Simulation summary

With r2SCAN, we obtain for Mg₃₆MoIr₁₇ [P4/mmm] (spin polarization neglected) a volume of 16.8 Å³/atom. Calculations on the (100) surface of Fe2CoSi [P4/nmm] with r2SCAN yield a work function of 4.80 eV. Calculations on Ca₂Nb₂O₇ [P2₁/c] with r2SCAN yield a shear modulus of 28 GPa and a Young's modulus of 74 GPa. Calculations on PrEuRuH₆(111) surface [F4̄3m] with r2SCAN (remark: on the PrH3 side of (111), next to Eu and Pr) yield an energy of H2's fragments side by side in r2SCAN of 0.41 eV. Calculations on rhombohedral FeF₃(011̄2) surface [R3̄c] with r2SCAN+U yield a surface energy of 0.72 J/m2. Calculations on K₂Sn₂O₃ [I2₁3] with HSE06 yield a calculated band gap of 1.75 eV. With r2SCAN, we obtain for Sm₃NbO₇ [Cmcm] a volume of 13.8 Å³/atom. With r2SCAN, we obtain for GeSeS [P2₁/c] an electronic permittivity by r2SCAN of 5.59. With r2SCAN+rVV10, we obtain for KScO₂(101̄4) surface [R3̄m] an ionization energy of 4.20 eV. With HSE06, we obtain for BiInS [Pnma] a calculated band gap of 1.02 eV. Calculations on RbVMo2O8 [P-3m1] with r2SCAN+U yield a calculated band gap of 1.35 eV. Calculations on D03 Fe₃Ga(110) surface with r2SCAN yield an adsorption energy of O by r2SCAN of -1.07 eV, an adsorption energy of N by r2SCAN of -1.07 eV and an adsorption energy of N less that of O by r2SCAN of 0.00 eV.